* gaseous H2S2⁺, doublet, cation of: disulfane: ωB97X-D3(BJ) R_S–H 1.351 Å, r(S-S) 1.975 Å
* gaseous H2S2⁻, doublet, anion of: disulfane: ωB97X-D3(BJ) R_S–H 1.337 Å, r(S-S) 2.737 Å